| compound | space group | system | functional | remark | result |
|---|---|---|---|---|---|
| PbRuTeO6 | P312 | -2% biaxial strain in the (0001) plane | HSE | - | lattice parameter a 5.129 Å; cell length c 5.534 Å; density ρ 7.004 g/cm3; mean nearest-neighbour distance 1.998 Å; shortest Te–neighbor distance in the first coordination shell 1.921 Å; maximum distance from Te to its first-shell neighbors 1.921 Å |
| ScPtCuIn | F-43m | - | MACE-MPA-0 (machine-learned potential) | without LO-TO splitting | highest-frequency Γ mode without LO–TO splitting 197 cm^-1 |
| tetragonal V2W | #139 | - | RPA@r2SCAN | - | ΔH_f 0.0 eV atom⁻¹ |
| monoclinic HfZr2VN4 | #10 | in the HfZr2TaN4 lattice | GGA-PBEsol | - | magnetic moment 0.2 μB/atom |
| cubic AlB3N4 | #215 | - | GGA-PBEsol | - | wavenumber of the lowest-lying optical phonon at the Brillouin zone centre (negative if imaginary) 454.4 cm^-1; mean κ_lat (T = 300 K) 140.7 W m⁻¹ K⁻¹; lattice thermal conductivity (κ_xx + κ_yy + κ_zz)/3 at 300 K with one isotope per element 148.5 W m⁻¹ K⁻¹ |
| LuYTa2O8 | P2 | - | vdW-DF-cx | - | ΔH_f -3.4 eV atom⁻¹ |
| tetragonal ScTiPtGa | #99 | - | MACE-MPA-0 (machine-learned potential) | - | elastic modulus C44 60.05 GPa; Poisson's ratio (Voigt–Reuss–Hill average) 0.336; v_L (polycrystal) 4.329 km s⁻¹; polycrystalline transverse sound velocity 2.153 km s⁻¹; Debye temperature from elastic constants 279.4 K |
| CoMn3B2 | Fmm2 | - | HSE | - | electronic DOS in a window of about ±0.2 eV centered on the Fermi energy 0.162 states/eV per atom; DOS spin polarization near E_F 40.86 %; maximum atom-resolved spin moment 3.637 μ_B |
| hexagonal YNiCu | #187 | - | LDA | - | ΔH_f -0.3 eV atom⁻¹ |
| rhombohedral In3B2As4Sb | #160 | in the Ga3B2As4Sb lattice | HSEsol | - | calculated energy band gap 0.0 eV |
| monoclinic Na2HfZr3N6 | #8 | - | r²SCAN | doubtful | hole effective mass m_h* harmonically averaged over directions 0.505 m_e |
| orthorhombic In2GaAl2Sb5 | #44 | - | GGA-PBEsol | - | ΔH_f -0.1 eV atom⁻¹ |
| rhombohedral Cd2AlBiO6 | #146 | in the Mg2AlBiO6 lattice | GGA-PBEsol | doubtful | ⟨ε_∞⟩ 5.257; polarization-averaged long-wavelength refractive index 2.293 |
| KBaBi | F-43m | on the lattice of KBaSb | HSE | - | calculated direct band gap 1.845 eV |
| monoclinic In2Al2N3Sb | #5 | - | PET-OMAD-S (machine-learned potential) | - | Hill-averaged shear modulus G_H 56.66 GPa; VRH-averaged elastic modulus E 145.4 GPa; Poisson's ratio (Voigt–Reuss–Hill average) 0.283; v_L (polycrystal) 5.713 km s⁻¹; polycrystalline transverse sound velocity 3.141 km s⁻¹; Debye temperature from elastic constants 412.2 K |
| rhombohedral Na2SrPbI6 | #146 | - | optB86b-vdW | doubtful: it includes the strain energy of another functional's geometry | ΔH_f -1.5 eV atom⁻¹ |
| triclinic Na2CdSnSe3S | #1 | - | GGA-PBEsol | - | hole effective mass m_h* harmonically averaged over directions 0.512 m_e; Hill-averaged shear modulus G_H 6.42 GPa; VRH-averaged elastic modulus E 17.67 GPa; max. Γ phonon freq. (computed cell) 328.8 cm^-1; mixing enthalpy with respect to I-4 Na2CdSnS4 and I-4 Na2CdSnSe4 0.445 meV atom⁻¹; Poisson's ratio (Voigt–Reuss–Hill average) 0.375 |
| tetragonal Mg5InSi | #123 | - | r2SCAN+D3(BJ) | - | ΔH_f -0.1 eV atom⁻¹ |
| rhombohedral ScInN2 | #166 | - | PET-OMAD-S (machine-learned potential) | - | bulk modulus B_0 178 GPa |
| tetragonal Ti2MoAu | #123 | - | OFR2 | - | electronic DOS in a window of about ±0.2 eV centered on the Fermi energy 0.834 states/eV per atom; avg. Fermi velocity v_F 3.286 10⁵ m/s |
| monoclinic Ba4Y3LuO10 | #8 | - | r²SCAN | - | wavenumber of the lowest-lying optical phonon at the Brillouin zone centre (negative if imaginary) 63.85 cm^-1; ⟨ε_∞⟩ 3.726; polarization-averaged long-wavelength refractive index 1.930 |
| monoclinic Hf2TiS6 | #12 | - | SOGGA11 | doubtful: it includes the strain energy of another functional's geometry | ΔH_f -1.5 eV atom⁻¹ |
| trigonal thallium(I) selenide (Tl2Se) | #164 | - | r²SCAN | - | volume 33 Å3/atom |
| cubic LiNbIrTl | #216 | - | PET-OMat-S (machine-learned potential) | - | v_L (polycrystal) 4.234 km s⁻¹; polycrystalline transverse sound velocity 2.103 km s⁻¹; Debye temperature from elastic constants 275.9 K |
| tetragonal CaPtSn | #129 | - | LDA | - | volume 23 Å3/atom |
| monoclinic InHOSe | #11 | - | GGA-PBEsol | - | ΔH_f -1.0 eV atom⁻¹ |
| K2Li4LaAcAs4 | C2/m | - | LDA | - | calculated energy band gap 1.0 eV |
| orthorhombic Cs2SiP2 | #72 | - | GGA-PBEsol | - | ε_s 10 |
| PdAl4Si | R-3m | - | OFR2 | - | volume 17 Å3/atom |
| monoclinic In3GaTe2SeS | #8 | - | rVV10 | without LO-TO splitting | highest-frequency Γ mode without LO–TO splitting 260 cm^-1 |
| Sc2MoAlGa2 | C2/m | - | HSE | - | volume 18 Å3/atom |
| rhombohedral Zn4SSeTe2 | #160 | - | r²SCAN | - | wavenumber of the lowest-lying optical phonon at the Brillouin zone centre (negative if imaginary) 37.49 cm^-1 |